{"formula": "HBr adsorbed on AlN(10-10), with one OH on each top Al and one H on each top N", "case": "coverage 1.08 per nm², reacted: split into Br (unbound) and H (on O), 1 Br-H bond opened", "xc": "r²SCAN+rVV10", "remark": "not checked against measurements; the surface is metastable, as it has a lower form; other products may be lower", "reactive adsorption energy from the gas (negative if exothermic) [eV]": -0.94}
{"formula": "entrance-channel complex of the gas-phase Zr(OH)F3 + H2O → Zr(OH)2F2 + HF protolysis", "case": "multiplicity: singlet", "xc": "PW6B95-D3(BJ)//ωB97X-D3(BJ)", "remark": "not checked against measurements", "enthalpy at 298 K relative to the separated reactants [kJ/mol]": -60.1}
{"formula": "P at the coincidence interface of Rh(111) with TiN(001)", "case": "one solute atom per 1.00 nm², matched at 16:11 surface cells, rotated by 4.3°, TiN strained by 2.4% and -0.8%", "xc": "DFT (PBEsol)", "remark": "the same calculation in r2SCAN missed its lab check; an idealized interface, with no sites tried inside the TiN", "Rice-Wang change in the work of separation per solute atom (negative if embrittling) (solute on the Rh fracture surface) [eV]": -0.57}
{"formula": "HfZrO4", "sg": "Pc", "case": "point defect W_Hf, polar orthorhombic phase, Hf and Zr in alternate (001) planes, charge 0, spin 1, about C1 symmetry, nucleus: Zr with 7 O at 2.04 to 2.26 Å, 3.44 Å from the atom with the most spin", "xc": "r²SCAN on HSE06 geometries", "remark": "not checked against measurements", "quadrupole coupling eQVzz/h of ⁹¹Zr [MHz]": 20.1}
{"formula": "vitreous Ta3N5", "case": "reaction Ta-N + HBr → Ta-Br + H-N of one molecule with one Ta-N bond, single representative site, r(Ta–N) = 2.12 Å, 6 N on the attacked Ta, 4 Ta on the leaving N, angles to the bond 88°/99°/171°", "xc": "r²SCAN+rVV10", "remark": "barely checked against measurements; a learned potential made the glass; other bonds change too; probably about 0.2 eV too low, to judge by coupled cluster on molecules; the search is unsure in glasses with a metal; leaves out any barrier to the bond's final parting", "transition-state energy (relative to the free gas and the empty glass) [eV]": 4.15, "activation barrier (from the molecule's lowest state beside the bond) [eV]": 0.27}
{"formula": "the reaction Ru(acac)2(CO)2* → Ru(CH3C(O)CHC(CH2)O)(acac)(CO)2* + H* on Ru(10-15) precovered with 1.2 acac per nm²", "case": "1.69 nm² cell, acac: acetylacetonate", "xc": "harmonic transition-state theory on RPBE//rev-vdW-DF2", "remark": "any barrier to entering the layer is left out; may be too fast, as any rise to the separated fragments isn't counted", "log10 of the reaction probability per collision from the gas (300 °C, if the layer doesn't block it)": -26.2}
{"formula": "gas-phase dissociation Zr(OMe)4(SMe2) → Zr(OMe)4 + Me2S", "xc": "PBE0-D3(BJ)//ωB97X-D3(BJ)", "remark": "not checked against measurements", "bond dissociation energy at 0 K [eV]": 0.38}
{"formula": "bare W(110)", "case": "Cl atom (bonded to 3 W of the surface) of the adsorbed product of the step BCl3 → BCl2* + Cl*, coverage 0.88 per nm²", "xc": "r²SCAN ΔSCF on r²SCAN+rVV10 geometries", "remark": "its lab check passed, but had no case like this; the product may have lower forms", "core-level Cl 2p3/2 binding energy (from the Fermi level, calibrated to one measured line) [eV]": 199.64}
{"formula": "a Si dangling bond (backed by two Si and one Ge) near the interface of SiO2 on Si0.75Ge0.25(110) strained to Si", "case": "0.8 Å into the Si0.75Ge0.25 from interface 2, total charge +1, reaction: Si-H + H in a bond of the channel → bare Si + H2", "xc": "HSE06 hybrid DFT", "remark": "one path at one site in one model; an end point may not be fully relaxed; the path dips below its end; this method missed its lab check", "energy of the final state relative to the neutral dangling bond alone, H2 in the gas and a hole at the valence edge of Si0.75Ge0.25 [eV]": 0.25}
{"formula": "alpha-Al2O3", "case": "Hf_Al–V_Al center, charge +1, spin 3/2, about C1 symmetry, nucleus: Al with 6 O at 1.83 to 1.96 Å, 3.71 Å from the atom with the most spin", "xc": "DD-PBE0 on HSE06 geometries", "remark": "the ground state is unsure; the isotropic part lacks core polarization", "isotropic ²⁷Al hyperfine coupling a [MHz]": -12.8, "axial ²⁷Al hyperfine coupling b (A∥ = a + 2b) [MHz]": -0.42}
{"formula": "substitutional Si on the Sn site in a freestanding puckered SnS monolayer", "xc": "r²SCAN+rVV10", "remark": "the same atoms are lower as another defect; one charge is never the lowest in HSE06 (negative U); an unsure charge correction; such values missed their lab check", "transition level above valence band (-1/-2) [eV]": 2.03, "transition level below conduction band (-1/-2) [eV]": -0.16, "transition level relative to the vacuum level (-1/-2) [eV]": -2.93}
{"formula": "thermal ALD of NiSi2 on Si-terminated NiSi2(111) from Ni(Me-amd)2, then SiHCl3, then H2", "case": "doses: 10 Pa for 2 s then 100 Pa for 10 s then 100 Pa for 10 s, with 5 s purges, Me-amd: N,N'-dimethylacetamidinate", "xc": "a mean-field microkinetic model on optB88-vdW//rev-vdW-DF2 (worse than guessing on published processes)", "remark": "this model missed its lab check; growth from the precursor alone may be false; the precursor already loosens a ligand as it lands; the model has no sink for the precursor's carbon, so any that stays limits growth; saturation is unsure, as dense layers rebuild the surface; no growth of NiSi2, with solid C favoured; that may be false, as this functional puts deposition too far uphill", "net Ni growth per cycle (200 °C) [atoms/nm²]": 0.0070, "net Si growth per cycle (200 °C) [atoms/nm²]": 0.00}
{"formula": "2L MoSSe (SMoSe–SeMoS, AbA BcB stacking)", "case": "biaxial strain of -4%, stacking sequence read from the bottom up, capital letters denote anions", "xc": "rev-vdW-DF2", "remark": "not checked against measurements; sensitive to the choice of valence shells", "interlayer spacing between the facing atomic planes [Å]": 3.283}
{"formula": "the gas-phase dissociative electron attachment e⁻ + Sb(OH)(OiPr)2 → Sb(OiPr)2⁻ + OH", "xc": "B2GP-PLYP-D3(BJ)//ωB97X-D3(BJ)", "remark": "not checked against measurements", "thermochemical threshold energy at 0 K [eV]": 2.61}
{"formula": "clean monoclinic ZrO2(-111) slab", "case": "surface Zr atom (bonded to 6 O, and to N of the adsorbate; 0.9 Å below the adsorbate-free surface's top heavy atom; one of 2 alike) beside intact adsorbed Ti(NMe2)4, areal coverage of 0.75 per square nanometer", "xc": "PBEsol ΔSCF on r²SCAN+rVV10 geometries", "remark": "its lab check passed, but had no case like this; its calibration, in a metal, may not carry over; less sure for a transition metal in a compound", "core-level Zr 3d5/2 binding energy (from the vacuum level of the adsorbate-free surface, calibrated to one measured line) [eV]": 186.11}
{"formula": "amorphous oxide with a metal composition of In:Ga:Zn = 5:1:6", "case": "O atom (bonded to 2 In, 1 Ga and 1 Zn; 2.84 Å from the defect) at an O vacancy with one H 3.2 Å away (charge -1; as H on metal; the missing O was bonded to 1 In, 1 Ga and 1 Zn; the metals nearest to the vacant site are In at 1.7 Å, In at 2.0 Å, In at 2.3 Å, Zn at 2.3 Å and Zn at 3.7 Å)", "xc": "r2SCAN meta-GGA", "remark": "not checked against measurements; a learned potential made the glass; the structure isn't a minimum in HSE06; metals trap two of the electrons, and in HSE06 such forms are almost never as stable as charge +1; without the cell's charged background, about 0.2 eV higher per unit of positive charge; with the core hole its sign may differ", "initial-state O 1s binding-energy shift (relative to its element's mean in the defect-free film) [eV]": 0.18, "initial-state O 1s binding-energy shift (relative to the same atom without the defect) [eV]": 0.06}
{"formula": "zinc-blende GaP", "sg": "F-43m", "case": "Sb on Ga's site, charge -1, spin 1/2, about C3v symmetry, nucleus: P with 4 Ga at 2.36 to 2.37 Å, 6.65 Å from the atom with the most spin, mean of 3 alike", "xc": "HSE06 hybrid DFT", "net spin on the atom (in its Voronoi cell) [electrons]": 0.010, "net s spin on the atom (in its PAW sphere) [electrons]": 0.001, "net p spin on the atom (in its PAW sphere) [electrons]": 0.003, "net d spin on the atom (in its PAW sphere) [electrons]": 0.001}
{"formula": "a shorted capacitor of polar (Pca21) Hf0.5Zr0.5O2 (001) between Mo(110) electrodes", "case": "8 cation planes thick, ordered alloy, bcc Mo strained to fit the film, abrupt single-domain model, polarization counted from cubic fluorite, with Pt in place of the metal of the electrode's first plane at its top interface, polarized toward the top interface", "xc": "LDA on r²SCAN+rVV10 geometries", "remark": "the same calculation in HSE06 missed its lab check; an electrode reconstructed", "electron barrier (interface that the polarization points away from) [eV]": 1.50, "electron barrier (interface that the polarization points toward) [eV]": 2.80, "hole barrier (interface that the polarization points away from) [eV]": 2.54, "hole barrier (interface that the polarization points toward) [eV]": 1.24}
{"formula": "amorphous In-Ga oxide (In:Ga = 3:1)", "case": "O atom (bonded to 4 In at 2.14 to 2.45 Å), defect-free, quenched sample 7", "xc": "r2SCAN meta-GGA", "remark": "such values missed their lab check; a learned potential made the glass", "quadrupole coupling C_Q of ¹⁷O [MHz]": -3.94, "field-gradient asymmetry η": 0.80}
{"formula": "dimerized Ge(100) slab (2×1 reconstruction, one terminal H per dimer atom)", "case": "band of the Ge-N stretch of N bonded to two C and Ge (mixed with the skeletal bend at N bonded to two C and Ge; the higher in wavenumber of 2 such; one mode per cell) at the reacting site after the step Ge-H* + Hf(NEtMe)4 → Ge-NEtMe* + HfH(NEtMe)3, cell area 1.3 nm²", "xc": "r²SCAN+rVV10", "remark": "the product may have lower forms", "harmonic wavenumber [cm-1]": 614, "harmonic wavenumber with D in place of H [cm-1]": 547}
{"formula": "hexagonal GaN", "sg": "P63mc", "case": "PKA on the N sublattice, hexagonal wurtzite lattice, struck atom bound to 4 gallium atoms, cell of 192 atoms at 0 K, a single 15.7 eV recoil in the [0.45 -1 0.55 0.56] direction, 32° from heading straight for a bonded atom, initial line of flight missing the gallium atom 1.6 Å ahead by 1.0 Å", "xc": "PBEsol on r²SCAN geometries", "remark": "not checked against measurements", "energy stored in the relaxed damage [eV]": 6.79}
{"formula": "amorphous InGaZnO4", "case": "Zn atom (bonded to 5 O; 3.92 Å from the defect) at an O vacancy with one H 2.7 Å away (charge -1; as H on metal; the missing O was bonded to 1 In and 3 Zn; the metals nearest to the vacant site are In at 1.4 Å, Zn at 2.2 Å, Zn at 2.4 Å, Zn at 3.0 Å and In at 3.2 Å)", "xc": "HSE06 on r²SCAN geometries", "remark": "such values missed their lab check; a learned potential made the glass; metals trap two of the electrons, and in HSE06 such forms are almost never as stable as charge +1; includes a lasting rearrangement of the glass", "quadrupole coupling C_Q of ⁶⁷Zn [MHz]": 26.3}
{"formula": "reaction of WO(CH3O)2F2 with CH3OH to form WO(CH3O)3F and HF in the gas phase", "xc": "PBE0-D3(BJ)//ωB97X-D3(BJ)", "remark": "the same calculation in ωB97M-V missed its lab check on transition metals' reaction enthalpies", "reaction enthalpy at 298 K [kJ/mol]": 17.6}
{"formula": "reaction of InHF2 with H2 to form InH2F and HF in the gas phase", "xc": "transition-state theory with Eckart tunneling on ωB97M-V//ωB97X-D3(BJ)", "remark": "this method missed its lab check on rates", "log10 of the reaction probability per collision (100 °C, high-pressure limit)": -13.7, "log10 of the reaction probability per collision (200 °C, high-pressure limit)": -11.5, "log10 of the reaction probability per collision (300 °C, high-pressure limit)": -10.0, "log10 of the reaction probability per collision (400 °C, high-pressure limit)": -9.0}
{"formula": "the aqueous cleavage of the Si-Ge bond of SiH(GeH3)2-GeH3 (a cluster model of SiGe) by NH2O⁻", "case": "3 further explicit waters, etchant at 1 mol/L, associative path", "xc": "ωB97M-V/SMD//B3LYP-D4", "remark": "this method missed its lab check; ωB97M-V's barriers for Ge and SiGe are far above those from measured etch rates", "Gibbs energy barrier at 25 °C (largest rise from the reactants or any minimum reached first) [kJ/mol]": 61.3, "log10 of the Eyring rate per bond in s⁻¹ (25 °C, 1 mol/L of etchant)": 2.1, "log10 of the second-order Eyring rate constant per bond in L mol⁻¹ s⁻¹ (25 °C, dilute limit)": 2.1}
{"formula": "gas-phase dissociation CrO2(OH)(OiPr)⁺ → CrO2(OH)⁺ + OiPr", "xc": "ωB97M-V//ωB97X-D3(BJ)", "remark": "not checked against measurements; the double hybrid and the other functionals disagree; the ion is at best metastable", "dissociation energy at 0 K [eV]": 3.43}
{"formula": "aqueous reaction with reactants SiF3(SiH3) and NH2OH and products SiF3(ONH2) and SiH4", "case": "un-ionized molecules at 1 M in pure water, without explicit solvation", "xc": "LC-ωPBE-D3(BJ)/SMD//B3LYP-D4", "remark": "checked against only a few measurements", "Gibbs energy of reaction at 25 °C [kJ/mol]": -85.7}
{"formula": "the transition state of the gas-phase abstraction SiCl(CH3)3 + OH → SiCl(CH2)(CH3)2 + H2O", "case": "doublet path", "xc": "ωB97X-D3(BJ)", "C-H distance (breaking bond) [Å]": 1.22, "C-H Mayer bond order (breaking bond)": 0.65, "O-H distance (forming bond) [Å]": 1.31, "O-H Mayer bond order (forming bond)": 0.39}
{"formula": "rutile GeO2", "case": "point defect Pd_Ge", "xc": "HSE06 hybrid DFT", "highest stable charge [e]": 0.00, "lowest stable charge [e]": -1}
{"formula": "rearranged form of fluorinated β-Ga2O3(010), with terminal F and bridging F", "case": "recoil ejection of F from the surface, 6.866 eV primary knock-on atom F, 0.31 Å deeper than the outermost atom, 2 F–Ga bonds to the slab, directed along the normal toward vacuum, 1.37 nm² cell, 0 K, one simulation", "xc": "r²SCAN molecular dynamics", "gain in potential energy (at 6.65 fs) [eV]": 1.26, "gain in potential energy (at 14.44 fs) [eV]": 3.19, "gain in potential energy (at 22.54 fs) [eV]": 4.51, "gain in potential energy (at 35.24 fs) [eV]": 5.51, "gain in potential energy (at 51.75 fs) [eV]": 5.95, "gain in potential energy (at 69.75 fs) [eV]": 6.22}
{"formula": "single H atom on free-standing 1L h-BN with a 5-7-7-5 Stone–Wales defect", "case": "incident from below and resting where it lands, relaxed defect with inequivalent faces", "xc": "r²SCAN+rVV10", "remark": "the atom heals the defect", "height above the sheet's mid-plane [Å]": -1.30, "Bader charge of H [e]": -0.48, "magnetic moment in the PAW sphere of H [μB]": 0.07, "shortest distance from the guest H to the sheet's B [Å]": 1.31, "largest displacement of an atom of the sheet [Å]": 0.14, "net spin moment [μB]": 1}
{"formula": "amorphous SiO2 with 4.1 × 10¹⁴ OH groups/cm²", "case": "reaction (O)2BCl* + H2O → (O)2B(OH)* + HCl (co-reactant's ligand exchange; following O-H* + BCl3 → O-BCl2* + HCl and then O-H* + O-BCl2* → (O)2BCl* + HCl; the grafted B is bonded to two O of the surface), 1.45 nm² supercell", "xc": "r²SCAN+rVV10", "remark": "one patch of a glass that a learned potential made; charges from the smooth valence density", "Bader charge of the reacting B atom at the transition state [e]": 2.37, "Bader charge of the reacting Cl atom at the transition state [e]": -0.68}